Calculated properties

formula  symmetry  system  theory  remark  result
chalcopyrite CuBS2  -  (001) biaxial strain, ε∥ = +2.4%, ε⊥ = 0  PBEsol  -  average nearest-neighbor distance 2.046 Å; minimum distance from S to its nearest neighbors 1.964 Å; longest center-to-vertex distance in the S coordination polyhedron 1.964 Å
Au3Ni3Sn2  P-6m2  -  PBEsol  doubtful  average nearest-neighbor distance 2.688 Å